{"formula": "bare cubic TaN(100), distorted", "case": "surface Ta atom (bonded to 5 N and H, and to C of the adsorbate; 0.7 Å below the adsorbate-free surface's top heavy atom) beside intact adsorbed SiMe2(NMe2)2, coverage 0.65 per nm²", "xc": "r2SCAN on r2SCAN+rVV10 geometries", "remark": "the thin slab distorts; the surface is metastable, as it has a lower form; partly dissociated, with a bond stretched by over 18%", "initial-state Bader charge of Ta (no core hole) [e]": 1.64, "Bader charge on core-ionised Ta, counting the hole's positive charge [e]": 1.15}
{"formula": "one Ta atom on a substrate-free 1H-WS2 single layer with an isolated S vacancy in the upper atomic plane of S", "case": "relaxed adsorption geometry, approach from above", "xc": "r2SCAN+rVV10", "Bader charge on the Ta atom [e]": 0.91, "local magnetic moment on the Ta atom from Hirshfeld partitioning [μ_B]": 0.77, "M_tot [μ_B]": 1, "minimum Ta–W distance [Å]": 2.60, "minimum Ta–S distance [Å]": 2.67}
{"formula": "CuAl2", "sg": "I4/mcm, #140", "case": "Cu-site Ta (TaCu)", "xc": "DFT (r2SCAN)", "Bader charge on Ta [e]": -1.49, "magnetic moment on the Ta atom [μ_B]": 0.0, "trace of the relaxation volume tensor [Å3]": 15.2, "minimum Ta-Cu distance [Å]": 2.48, "minimum Ta-Al distance [Å]": 2.66}
{"formula": "clean α-Al2O3(0001) surface", "case": "Ta atom (bonded to 5 Cl, and to 3 O of the surface) of intact adsorbed TaCl5, adsorbed at a surface density of 0.73 × 10¹⁴ per cm²", "xc": "r2SCAN on r2SCAN+rVV10 geometries", "initial-state Bader charge of Ta (no core hole) [e]": 2.63}
{"formula": "single Ta atom on freestanding GaS monolayer with one S vacancy in the top S layer", "case": "relaxed adsorption geometry, approach from above", "xc": "r2SCAN+rVV10", "Bader charge on the Ta atom [e]": 0.95, "local magnetic moment on the Ta atom from Hirshfeld partitioning [μ_B]": 0.88, "M_tot [μ_B]": 1, "minimum Ta–Ga distance [Å]": 2.52, "minimum Ta–S distance [Å]": 2.54}
{"formula": "one Ta atom on substrate-free monolayer 1H-WSe2 with one vacant W site", "case": "relaxed adsorption geometry, approach from above", "xc": "r2SCAN+rVV10", "Bader charge on the Ta atom [e]": 1.64, "minimum Ta–Se distance [Å]": 2.56, "minimum Ta–W distance [Å]": 3.29}
{"formula": "Al3Sc", "sg": "Pm-3m", "case": "Ta on Sc's site", "xc": "DFT (r2SCAN)", "Bader charge on Ta [e]": -0.63, "magnetic moment on the Ta atom [μ_B]": 0.0, "trace of the relaxation volume tensor [Å3]": -7.6, "minimum Ta-Al distance [Å]": 2.86}
{"formula": "Ta on W's site in amorphous W4N", "case": "mean over sites", "xc": "DFT (r2SCAN)", "remark": "a learned potential made the glass", "Bader charge on the Ta atom [e]": 0.92, "volume of the Bader basin of Ta [Å3]": 14.3, "local magnetic moment of Ta [μ_B]": 0.0, "minimum interatomic distance to Ta [Å]": 2.40}